Simulation summary

- O3-type NaCrS$_2$ (space group No. 166), at 600 kelvin: r2SCAN frequency below which heat is carried (50%) 108 cm-1, frequency below which heat is carried (90%) 235 cm-1